## bare amorphous InGaZnO4, band of the Al-O stretch of O bonded to Al and three Zn (mixed with the motion of the slab's own bonds; one mode per cell) at the reacting site before the step AlMe2* → AlMe* + Me* (earlier: AlMe3 monomer dissociates at its bond to Me), 1.2 nm² cell
rev-vdW-DF2 results
remark: one small patch, and a learned potential made the glass
average interatomic distance in the bonds that stretch: 1.883 Å

## interstitial H near the Al<sub>2</sub>O<sub>3</sub>/Si(001) interface, 0.1 Å into the Si from interface 1, the upper (001) face of Si against Al2O3, bonded to 1 O at charge +1, bonded to 1 Si at charge -1, Fermi level at the VBM of Si, against H2 molecules
HSE06 results
remark: one site in one model; not checked against measurements
defect formation energy in charge state +1: 0.22 eV
defect formation energy in charge state 0: 0.83 eV
defect formation energy in charge state -1: 1.47 eV

## (-111) face of bare monoclinic ZrO<sub>2</sub>, ordered monolayer of the phosphonic acid C12H24F3O3P (R-PO(OH)2 → RPO3H* + H*, R = 12,12,12-trifluorododecyl, H* on a surface anion)
optB88-vdW on rev-vdW-DF2 geometries results
remark: this kind of calculation missed its lab check; at one density or more, a proton has passed between the heads, so the equation gives their average form; at one density or more, protons moved, so the layer isn't quite the equation's product
molecular surface concentration (2.25 or 4.51, whichever has the lower energy per molecule): 2.25 molecules/nm²

## hexagonal N<sub>6</sub>Ta<sub>5</sub> (space group P6<sub>3</sub>/mcm), vanadium interstitial defect
RPBE on r2SCAN geometries results
remark: not checked against measurements
V defect formation energy (reference: elemental bulk V): 1.37 eV

## (10-14) surface of MnCl<sub>2</sub>, reaction Mn* + Cl* + CH3COOH(g) → Mn(CH3COO)* + HCl(g) at a top Mn atom (originally bonded to 5 Cl), 1.58 nm^2 surface supercell
RPBE//r2SCAN+rVV10 results
remark: not checked against measurements
ligand uptake energy (negative = exothermic): 0.58 eV

## lanthanum-doped ZrO<sub>2</sub> in the polar Pca2_1 phase, La on 12.5% of cation sites with compensating V_O on 3.12% of O sites, in-plane cell vectors of the polar phase's (001) plane scaled by 0% biaxial strain, own orientation of lowest energy, one special quasi-random Zr<sub>28</sub>La<sub>4</sub>O<sub>62</sub> cell
r2SCAN+rVV10 results
remark: not checked against measurements; the polar phase is strongly distorted; the best-oriented polar phase is strongly distorted
energy referenced to the polar Pca21 film: 0.0 meV per formula unit

## amorphous Si<sub>3</sub>N<sub>4</sub> surface terminated with 4.3 NH<sub>2</sub> and 4.3 NH per nm², etch step (*N)2(*NH)SiF + HF(g) + NH3(g) → (*N)2SiF2 + *NH2 + NH3(g) (HF breaking the Si-N back bond (to *NH), with NH3 as the proton's relay), fourfold-coordinated Si, initially 1.61 Å from F and 1.70/1.78/1.82 Å from its N neighbors, 1.70 Å bond dissociates, 1.16 nm² simulation cell
rev-vdW-DF2//r2SCAN+rVV10 results
remark: not checked against measurements; a proton is already shared or passed in the adsorbed state; one patch of a glass that a learned potential made; one site of one small amorphous model; the surface is metastable, as it has a lower form
E<sub>coads</sub> (both molecules before reaction, negative when bound): -1.57 eV

## tetragonal N<sub>3</sub>Ta<sub>4</sub> (space group I4/mmm), Ir interstitial defect, vacancy-ordered B1 superstructure
PBEsol on r2SCAN geometries results
remark: not checked against measurements
Ir defect formation energy (reference: elemental bulk Ir): 5.27 eV

## amorphous Ga-Zn oxide (Ga:Zn = 1:2), Zn atom (bonded to 5 O; 3.77 Å from the defect) at interstitial H (charge -1; as H on metal; nearest metals Zn at 1.6 Å, Zn at 1.7 Å, Zn at 2.0 Å, Zn at 2.7 Å and Zn at 3.4 Å)
LAK on r2SCAN geometries results
remark: such values missed their lab check; a learned potential made the glass; usually not the lowest form at this charge
⁶⁷Zn quadrupolar coupling constant C_Q: 7.5 MHz

## beta-Ga<sub>2</sub>O<sub>3</sub> (space group C2/m), vacancy–Li complex (V<sub>O</sub>–Li<sub>Ga</sub>), mean bond lengths 1.84 Å to the 4 O neighbours of the Ga site and 1.91 Å to the 3 Ga neighbours of the O site, net magnetization 2 μB at charge +2 and 1 μB at charge +1
r2SCAN results
remark: one charge would lose its carrier to a band; this method missed its lab check
(+/2+) charge transition level above the VBM: -0.07 eV
(+/2+) charge transition level below the CBM: 3.09 eV

## rutile GeO<sub>2</sub>, N–Al complex (N<sub>O</sub>–Al<sub>Ge</sub>), charge +1, spin 1/2, about C1 symmetry, nucleus: Ge with 5 O at 1.84 to 1.92 Å and 1 N at 1.94 Å, 1.94 Å from the atom with the most spin
DD-PBE0 on HSE06 geometries results
remark: this charge is never the stable one; the sign means little, as η is near 1
⁷³Ge NQCC (eQV_zz/h): -24.0 MHz

## anatase TiO2 (space group I41/amd), Fe on Ti's site, net spin 4 μB at charge 0 and 5 μB at charge -1
HSE06 results
remark: such values missed their lab check
ΔE<sub>rel</sub> at q = 0, initial geometry q = -1: 1.09 eV
Huang–Rhys factor for lattice relaxation after the charge-state change -1 → 0, evaluated in charge state 0: 21
effective vibrational energy ħΩ of the charge 0 state along the 0/-1 configuration coordinate: 45 meV
ΔE<sub>rel</sub> at q = -1, initial geometry q = 0: 1.22 eV
Huang–Rhys factor for lattice relaxation after the charge-state change 0 → -1, evaluated in charge state -1: 27
effective vibrational energy ħΩ of the charge -1 state along the 0/-1 configuration coordinate: 39 meV